DFT results

r2SCAN run on amorphous In-Zn oxide (In:Zn = 1:3), Zn atom (bonded to 4 O; 3.74 Å from the defect) at interstitial H (charge -1; as H on metal; nearest metals Zn at 1.6 Å, Zn at 1.8 Å, In at 2.2 Å, Zn at 2.6 Å and Zn at 3.4 Å) (remark: such values missed their lab check; a learned potential made the glass; usually not the lowest form at this charge; includes a lasting rearrangement of the glass) finished: ⁶⁷Zn quadrupolar coupling constant C_Q = 20.1 MHz, electric field gradient asymmetry parameter = 0.73
PBE0-D3(BJ)//ωB97X-D3(BJ) run on gas-phase dissociative ionization e⁻ + GaMe2(SMe) → GaMe(SMe)⁺ + CH3 + 2 e⁻ (remark: not checked against measurements) finished: thermodynamic threshold energy at 0 K = 9.47 eV
transition-state theory on RPBE//r2SCAN+rVV10 run on uncovered amorphous InGaZnO4 surface, etch step *In + *OH + HCl(g) → *In-Cl + H2O(g) (HCl turning OH into H2O, with its Cl going to In; once the site has reacted with 1 HCl), lateral cell area of 1.16 nm² (remark: not checked against measurements; one patch of a glass that a learned potential made; the products lie above the transition state; the reference surface relaxed to a lower form) finished: log10 of the gas-surface reaction rate per open site in s⁻¹ at 1 Torr and 25 °C, gas phase as the initial state = -0.1, log10 of the gas-surface reaction rate per open site in s⁻¹ at 1 Torr and 250 °C, gas phase as the initial state = 1.0, log10 of the gas-surface reaction rate per open site in s⁻¹ at 1 Torr and 600 °C, gas phase as the initial state = 1.6, log10 k (k in s⁻¹) at 25 °C, starting from the adsorbed state = 7.6
r2SCAN run on zinc blende GaP (F-43m), ruthenium at the gallium position, net spin moment: 0 μB for charge +1, 1 μB for charge 0 (remark: from an extrapolated curve; such barriers missed their lab check, and real ones can be far lower) finished: electron capture barrier Eb (classical, CCD, initial charge state q = +1) = 1.34 eV